Calculated properties

We ran PET-OMAD-S (machine-learned potential) on the (11-20) surface of MgSnSSe (space group R3m) (3.9 Å film) and found that its surface energy per unit area is 0.3 J/m2.
When the orthorhombic Ge2N2O(010) surface (space group No. 36) (5.8 Å film) is calculated with PBEsol (remark: doubtful: it includes the strain energy of another functional's geometry), the surface energy per unit area is 1.6 J/m2.
We ran PBEsol on the monoclinic RbAgHfTe3(010) surface (space group No. 11) (8.3 Å film) and found that its surface energy per unit area is 0.3 J/m2.
When the trigonal Cu2InGaO4(10-10) surface (space group No. 164) (10.9 Å film) is calculated with rSCAN (remark: doubtful: it includes the strain energy of another functional's geometry), the surface energy per unit area is 0.7 J/m2.